Computed values

reconstructed clean m-HfO2(001) surface, subsequently with O exchanged for 2 Cl (2.8 per nm²), recoil ejection of HfCl2 from the surface, kick along the outward normal to the group HfCl2 as a whole with ligands that it shared with its neighbours, which has 3 Hf-O and 2 Cl-Hf bonds to the surface and whose Hf lies 2.27 Å below the highest atom, 1.06 nm² cell at 0 K by r2SCAN molecular dynamics (remark: not checked against measurements; may be off, as the trajectory didn't conserve energy well) -> estimated final outward KE of escaped HfCl2O following a recoil of 11.56 eV 0.33 eV